compound	symmetry	system	theory	remark	phonon-scattering resonance frequency f_res [THz]
Ga1 Sb1	-	Si replacing Ga, charge state +1	r2SCAN + T-matrix	not checked against measurements; the defect's scattering is probably a little low; a weak resonance can come from the cell's size	2.6
Ga1 In1 O4 Zn1	No. 160	La replacing In, ordered model, charge q = 0	PBEsol (partly with r2SCAN force constants) + T-matrix	not checked against measurements; the real, disordered material conducts heat much less well	1.7
B1 N1	No. 216	Cu replacing B, charge state -2	r2SCAN + T-matrix	not checked against measurements; the defect's scattering is probably a little low; a weak resonance can come from the cell's size	6.4
4H-SiC	P63mc	Fe on Si's site, 4H polytype, hexagonal (h) Si site, charge +1, 1 unpaired electron	HSE06 (partly with r2SCAN force constants) + T-matrix	not checked against measurements; the defect's scattering is probably a little low; a weak resonance can come from the cell's size; leaves out scattering by the defect's spin or reorientation; from a small supercell, whose images affect the defect strongly	6.0
rutile SnO2	No. 136	Y replacing Sn, charge state -1	r2SCAN + T-matrix	not checked against measurements; the defect's scattering is probably a little low; a weak resonance can come from the cell's size	2.4
α-Al2O3	-	Er replacing Al, neutral charge state	PBEsol (partly with r2SCAN force constants) + T-matrix	not checked against measurements	2.9
B3 AlP	-	Si replacing Al, charge state +1	r2SCAN + T-matrix	not checked against measurements; the defect's scattering is probably a little low; a weak resonance can come from the cell's size	6.4
zinc-blende Ge0.5Si0.5	-	Hf replacing Ge, ordered cell, q = 0, Hf relaxed off-site	HSE06 (partly with r2SCAN force constants) + T-matrix	not checked against measurements; from a small supercell, whose images affect the defect strongly; the real, disordered material conducts heat much less well	1.4
As1 In1	-	Sn replacing As, charge state -1	PBEsol (partly with r2SCAN force constants) + T-matrix	not checked against measurements; the defect's scattering is probably a little low; a weak resonance can come from the cell's size; the host's gap nearly or wholly closes in this functional	1.2
Al1 N1	-	Pt replacing Al, charge state 0, 3 unpaired spins	HSE06 (partly with r2SCAN force constants) + T-matrix	not checked against measurements; leaves out scattering by the defect's spin or reorientation	2.3
In1 P1	-	La replacing In, neutral charge state	PBEsol (partly with r2SCAN force constants) + T-matrix	not checked against measurements; from a small supercell, whose images affect the defect strongly	1.1
alpha-BeO	-	Mg replacing Be, charge state -2	PBEsol (partly with r2SCAN force constants) + T-matrix	not checked against measurements; the defect's scattering is probably a little low; a weak resonance can come from the cell's size	3.8
α-Ga2O3	R-3c	vacancy on O's site, neutral	r2SCAN + T-matrix	not checked against measurements; the change in the bonds probably reaches beyond the atoms calculated; a lower structure may have been missed; this charge state may not be the stable one	1.4
O1 Zn1	-	Cu at an interstitial site, charge state +1	r2SCAN + T-matrix	not checked against measurements; the defect's scattering is probably a little low; a weak resonance can come from the cell's size	1.6
β-Si3N4	No. 176	vanadium replacing Si, charge state -1, 2 unpaired electrons	PBEsol (partly with r2SCAN force constants) + T-matrix	not checked against measurements; the defect's scattering is probably a little low; a weak resonance can come from the cell's size; leaves out scattering by the defect's spin or reorientation; this method makes the pure crystal's conductivity far too high	4.2
Mg1 O1	-	N replacing O, charge state +1, 2 unpaired electrons	PBEsol (partly with r2SCAN force constants) + T-matrix	not checked against measurements; the defect's scattering is probably a little low; a weak resonance can come from the cell's size; leaves out scattering by the defect's spin or reorientation; sensitive to a small gap between the defect's levels	3.1
In1 N1	-	H replacing N, charge state +2	HSE06 (partly with r2SCAN force constants) + T-matrix	not checked against measurements; the defect's scattering is probably a little low; a weak resonance can come from the cell's size; rough, as an atom is too loosely held to be harmonic	1.5
Ga1 N1	-	F replacing N, charge state +2	r2SCAN + T-matrix	not checked against measurements; the defect's scattering is probably a little low; a weak resonance can come from the cell's size	3.2
cubic diamond (C)	-	substitutional vanadium dopant, charge state -1, 2 unpaired electrons	PBEsol (partly with r2SCAN force constants) + T-matrix	not checked against measurements; leaves out scattering by the defect's spin or reorientation; from a small supercell, whose images affect the defect strongly	6.5
Si	-	substitutional Ta dopant, charge state -1, 2 unpaired electrons	PBEsol (partly with r2SCAN force constants) + T-matrix	not checked against measurements; leaves out scattering by the defect's spin or reorientation; from a small supercell, whose images affect the defect strongly	1.7
Al1 As1	-	H at an interstitial site, charge state +1	r2SCAN + T-matrix	not checked against measurements; the defect's scattering is probably a little low; a weak resonance can come from the cell's size; rough, as an atom is too loosely held to be harmonic	1.8